We ran PBE on a CoPdSi$_{2}$(100) slab in P2$_{1}$ (9.3 Å thin film) and found that its surface formation energy is 0.84 J/m2.
When Al$_{2}$GaInO$_{6}$ in R3 is calculated with HSE06@PBE, the calculated largest E$_{g}$ near the Fermi energy is 4.618 eV and the calculated gap between the highest occupied and lowest unoccupied levels is 4.618 eV.
When a neutral C vacancy (V$_\text{C}$) (next to 3 Hf and 3 Mo) in C$_{5}$Hf$_{2}$MoZr$_{2}$ in R$\bar{3}$m (relative to the pure elements, supercell of 30 atoms) is calculated with PBE (remark: doubtful: it includes the strain energy of another functional's geometry), the formation enthalpy is -0.41 eV.
When a PbS$_{2}$Zn(11$\bar{2}$0) slab in R3m (3.9 Å thin film) is calculated with HSE06@PBE, the IP is 5.92 eV.